CaO2 (I4/mmm) | r²SCAN+rVV10 | net magnetic moment: 0.00 μB/atom
BaY2NiO5 (Immm) | r²SCAN+U | net magnetic moment: 0.00 μB/atom
Sr6LaMn(BO3)6 (P-1) | r²SCAN+U (remark: the magnetic order is undecided) | net magnetic moment: 0.12 μB/atom
LiBS2 (I-42d) | r2SCAN meta-GGA | net magnetic moment: 0.00 μB/atom
Sc4Cd3Zn (P4/mmm) | r2SCAN meta-GGA | net magnetic moment: 0.00 μB/atom
Hf2Zr2C3O (C2/m) | r2SCAN meta-GGA | net magnetic moment: 0.00 μB/atom
NaPtGe2As (I4mm) | r2SCAN meta-GGA | net magnetic moment: 0.00 μB/atom
CaSc2O4 (Cmcm) | r2SCAN meta-GGA | net magnetic moment: 0.00 μB/atom
Y3WO7 (Cmcm) | r²SCAN+U (remark: the magnetic order is undecided) | net magnetic moment: 0.09 μB/atom
BeZnSi2P4 (I-4) | r²SCAN+rVV10 | net magnetic moment: 0.00 μB/atom
CaCuInTe3 (Cm) | r²SCAN+rVV10 | net magnetic moment: 0.00 μB/atom
1T-ZrSe2 (P-3m1) | r²SCAN+rVV10 | net magnetic moment: 0.00 μB/atom
Cu6Mn9O20 (Cm) | r²SCAN+U | net magnetic moment: 0.83 μB/atom
La5Si3 (I4/mcm) | r2SCAN meta-GGA | net magnetic moment: 0.12 μB/atom
Sb2AsSe2 (C2/m) | r²SCAN+rVV10 | net magnetic moment: 0.00 μB/atom
Sr4InO5 (I4) | r²SCAN+rVV10 | net magnetic moment: 0.00 μB/atom